r²SCAN+rVV10 gives the cobalt zinc silicide Co₂ZnSi in Fm3̄m a mean Fermi speed of 2.692 10⁵ m/s.
DFT (PBEsol) gives Hf₄ON₄ in I4/m a ΔEf of -2.16 eV/atom.
HSE06 hybrid DFT gives a (010)-oriented surface of indium manganese zirconium sulfide In₂MnZr₂S₆ in C2/m (5.4 Å thick film) (remark: not the ground state) a mean distance to the closest neighbouring atom of 2.564 Å, a geometric slab thickness excluding atomic radii of 4.026 Å and a smallest interatomic separation of 2.427 Å.
r²SCAN+SOC predicts that the Ge₃Se₄ (010) surface in C2/m (3.7 Å thick film) has a workfunction of 4.95 eV.
SOGGA gives Li substituting for Cu in PtCu3 in Pm-3m (1 in 24) a density of states N(E) averaged over approximately EF ± 0.4 eV of 0.476 states/eV per atom.
DFT (PBEsol) gives substitutional Zn on the Ga site in ordered GaP₀.₇₅As₀.₂₅ in I4̄2m (6.25% Zn-doped) a calculated width of the largest electronic gap close to EF of 1.196 eV and a calculated gap between the highest occupied and lowest unoccupied levels of 0.000 eV. In experiments on GaP0.75As0.25 (alloy, F-43m), the band gap is 2.12 eV (300 K, indirect, single-crystal epitaxial film, optical measurement).
DFT (PBEsol) predicts that neutral He at an interstitial site in aluminum antimonide AlSb in P4₂/mnm (32-site supercell, μ_Al at the Al-rich limit) has a ΔEf of 0.35 eV.
HSE06 hybrid DFT predicts that P substituting for S (site 1 of 3) in a sheet of ZrSnTeS3 (1 in 18) (remark: doubtful: it includes the strain energy of another functional's geometry) has a substitution energy E_sub of 1.99 eV.
r2SCAN meta-GGA gives the (100) surface of Mg2Ir2Si in P4/mbm (12.2 Å film) a specific surface energy of 1.92 J/m^2.
HSE06 hybrid DFT predicts that a film, in (100) orientation, of intermetallic Sc₂ZrIn (~13 Å thick ({110} of the parent tetragonal lattice), outermost Sc replaced by Li) has a workfunction of 3.25 eV.
PET-MAD-S 1.6 (machine-learned potential) predicts that a neutral In vacancy (site 2 of 3) in intermetallic Sc₂RhIn₈ in P4/mmm (33-atom supercell, referenced to the pure elements) has a ΔEf of 0.85 eV.
optB88-vdW gives ordered Ir₂Te₂.₂₅S₀.₇₅ in P1 (remark: doubtful: it includes the strain energy of another functional's geometry) a ΔH_mix relative to Ir₂S₃ (Pbcn) and Ir₂Te₃ (Pbcn) of 85.12 meV per atom.
HSE12s predicts that the samarium gold silicide SmAu₂Si₂ in I4/mmm has a total magnetic moment per atom of 1.20 Bohr magnetons per atom.
PET-MAD-S 1.6 (machine-learned potential) gives the intermetallic Nb₅Bi (100) surface in Cmmm (9.2 Å thick film) a specific surface energy of 1.84 J/m^2.
DFT (PBEsol) gives a neutral Sc-on-La antisite in lanthanum scandium oxide LaSc₂O₄ in Fd3̄m (56-atom supercell, referenced to the pure elements) a ΔEf of -0.03 eV.
PET-MAD-S 1.6 (machine-learned potential) gives In₂Al₆As₆BiSb in Cm a volume of 26.2 Å³ per atom.
PBEsol+DMFT gives the intermetallic Ta₅Mn₄Fe (110) surface in P4/mmm (4.3 Å thick film) a long-time d-shell moment in the paramagnet (maximum over sites) of 0.792 μ_B, an instantaneous d-shell moment (maximum over sites) of 2.093 μ_B and a quasiparticle mass enhancement 1/Z of 1.471.
MS1 predicts that the (001) surface of Ca2AgIn in Pmma (10.5 Å film) has a calculated bandgap of 0.00 eV.
DFT (PBEsol) gives ordered GaAs₀.₅Sb₀.₅ in Cm a lattice parameter along the a axis of 13.80 Å, a unit-cell edge length b of 4.166 Å and a lattice parameter c of 14.44 Å.
HSE06 hybrid DFT gives La2Pt3AuAl4 in P-4m2 a density of states N(E) averaged over approximately EF ± 0.4 eV of 0.559 states/eV per atom.
DFT-LDA predicts that a freestanding sheet of HMnCl₃ in P1̄ (1 monolayer) (remark: not the ground state) has a valence band maximum below the vacuum level of 6.07 eV.
HSE06 hybrid DFT gives the (010) surface of Sc3FeC4 in Immm (8.6 Å film) a workfunction of 3.94 eV.
r²SCAN+SOC predicts that a neutral As vacancy (site 2 of 4) in Ga₇P₃As₄ in Imm2 (28-atom supercell, referenced to the pure elements) (remark: doubtful: it includes the strain energy of another functional's geometry) has a ΔEf of 3.44 eV.
WC predicts that a film, in (101̄1) orientation, of intermetallic Pt₂PdIn₄ (thickness: approx. 7 Å, indexing: ordered cell, substitution: Al for outermost In) (remark: doubtful) has a density of states N(E) averaged over approximately EF ± 0.2 eV of 0.367 states/eV per atom.
HISS predicts that substitutional Hg on the Al site in zirconium aluminum antimonide Zr₅AlSb₃ in P6₃/mcm (1 out of 4) has a density of states N(E) averaged over approximately EF ± 0.4 eV of 0.356 states/eV per atom.
r²SCAN+rVV10 predicts that a neutral Se-on-Co antisite in cobalt palladium selenide Co₄PdSe₈ in I4̄m2 (26-atom host supercell) has a density of states N(E) averaged over approximately EF ± 0.4 eV of 0.503 states/eV per atom.
r2SCAN meta-GGA predicts that intermetallic Ni₄CuIn in F4̄3m (remark: not the ground state; doubtful) has a lattice parameter along the a axis of 6.663 Å.
DFT (PBEsol) predicts that the ordered In₀.₆Ga₀.₄P (100) surface in C2 (9.0 Å thick film) has a specific surface energy of 1.07 J/m^2.
PBEsol+DMFT gives intermetallic CoPd₂Pt in R3m a long-time d-shell moment in the paramagnet (maximum over sites) of 1.662 μ_B, an instantaneous d-shell moment (maximum over sites) of 1.967 μ_B and a quasiparticle mass enhancement 1/Z of 2.817.
DFT (PBEsol) predicts that a (010)-oriented surface of barium arsenide BaAs₃ in P2₁/c (3.9 Å thick film) has a specific surface energy of 0.52 J/m^2.
r2SCAN meta-GGA predicts that substitutional W on the Hf site (11-fold site) in intermetallic Hf₃NbAl₂ in P3̄m1 (1 out of 18) has a lattice parameter along the a axis of 4.754 Å, a mean dopant–neighbour distance over the 11 closest atoms of 2.920 Å and a volume change per atom of -0.693 %.
DFT (PBEsol) predicts that Pb substituting for Y (site 2 of 3) in monoclinic Y2O3 in C2/m (1 in 12) has a substitution energy E_sub of 7.42 eV.